First-principles data

formula; system; theory; remark; mean size of the quadrupole coupling C_Q of ¹¹⁵In (mean over 8 quenched samples) [MHz]; mean size of the quadrupole coupling C_Q of ¹¹⁵In (lowest of 8 quenched samples) [MHz]; mean size of the quadrupole coupling C_Q of ¹¹⁵In (highest of 8 quenched samples) [MHz]; scatter (1σ) of the mean size of the quadrupole coupling C_Q of ¹¹⁵In (over 8 quenched samples) [MHz]
amorphous In-Ga mixed oxide with a molar In-to-Ga ratio of 1:1; no defects; r2SCAN with semicore states; "such values missed their lab check, which had only other elements; a learned potential made the glass"; 233; 211; 249; 11